DFT results

DFT-PBEsol predicts that Fe₂O₁₂Te₃ [P2₁/c] (remark: not the ground state) has a wavenumber of the lowest-lying optical phonon at the Brillouin zone centre (negative if imaginary) of 30.63 cm⁻¹.
PET-MAD-S 1.6 (machine-learned potential) predicts that Al₂N₂NbV₃ [P3m1] has a wavenumber of the lowest-lying optical phonon at the Brillouin zone centre (negative if imaginary) of 91.57 cm⁻¹.
PET-OMat-S (machine-learned potential) predicts that Mn6CoPtNi4 [Amm2] has a wavenumber of the lowest-lying optical phonon at the Brillouin zone centre (negative if imaginary) of 101.9 cm⁻¹.
SevenNet-0 (machine-learned potential) gives NpAl3 [Pm-3m] (+3% uniaxial strain along [110]) (remark: not the ground state) a wavenumber of the lowest-lying optical phonon at the Brillouin zone centre (negative if imaginary) of 86.09 cm⁻¹.
DFT-r2SCAN gives CoAg2Cu2 [I4/mmm] a wavenumber of the lowest-lying optical phonon at the Brillouin zone centre (negative if imaginary) of 80.02 cm⁻¹.
MACE-MPA-0 (machine-learned potential) gives AlLiPdSc [I4̄m2] a wavenumber of the lowest-lying optical phonon at the Brillouin zone centre (negative if imaginary) of 148.2 cm⁻¹.
MACE-MPA-0 (machine-learned potential) predicts that IrSbU [F4̄3m] has a wavenumber of the lowest-lying optical phonon at the Brillouin zone centre (negative if imaginary) of 110.6 cm⁻¹.
PET-OMat-S (machine-learned potential) gives LiSbSe2 [R-3m] a wavenumber of the lowest-lying optical phonon at the Brillouin zone centre (negative if imaginary) of 24.74 cm⁻¹.
PET-MAD-S 1.6 (machine-learned potential) predicts that MgSn3C [Pm-3m] has a wavenumber of the lowest-lying optical phonon at the Brillouin zone centre (negative if imaginary) of -89.43 cm⁻¹.
DFT-PBEsol predicts that Al₅Sb₃Se₃ [Pmm2] has a wavenumber of the lowest-lying optical phonon at the Brillouin zone centre (negative if imaginary) of 39.92 cm⁻¹.
DFT-PBEsol gives CsH₃Sr [Pm3̄m] (uniaxially strained by +2% along [001], zero transverse strain) a wavenumber of the lowest-lying optical phonon at the Brillouin zone centre (negative if imaginary) of 60.08 cm⁻¹, a relative permittivity εr (electronic contribution, averaged over directions) of 3.412, a long-wavelength refractive index n∞ averaged over polarisation directions of 1.847 and a signed birefringence (nε − nω) of 0.002.
PET-OMat-S (machine-learned potential) gives Hg₃Se₄Sn [I4/mmm] a wavenumber of the lowest-lying optical phonon at the Brillouin zone centre (negative if imaginary) of 25.17 cm⁻¹.
Stillinger-Weber (force field) predicts that HgS₂Se₃Zn₄ [R3m] has a wavenumber of the lowest-lying optical phonon at the Brillouin zone centre (negative if imaginary) of 38.16 cm⁻¹.
PET-OMat-S (machine-learned potential) predicts that FePt₉W₂ [P4/mmm] has a wavenumber of the lowest-lying optical phonon at the Brillouin zone centre (negative if imaginary) of 56.96 cm⁻¹.
PET-MAD-S 1.6+D3(BJ) (machine-learned potential) predicts that O₈SrTiV₂ [P3̄m1] has a wavenumber of the lowest-lying optical phonon at the Brillouin zone centre (negative if imaginary) of -32.01 cm⁻¹.
PET-OMat-S (machine-learned potential) predicts that Fe7Ni2 [P-3m1] has a wavenumber of the lowest-lying optical phonon at the Brillouin zone centre (negative if imaginary) of 119.2 cm⁻¹.